First-principles data

r2SCAN ΔSCF on r2SCAN+rVV10 geometries gives a Br atom (bonded to 3 F, and to O of the surface) of intact adsorbed BrF3 on hydroxylated α-Al2O3 (0001) facet with bridge-bonded OH at a surface concentration of 15.3/nm² (coverage 0.73 per nm²) (remark: not checked against measurements) an initial-state part of BE(Br 3d5/2) − BE(3d5/2 of Br bonded to 3 F in BrF3 gas) of -1.75 eV.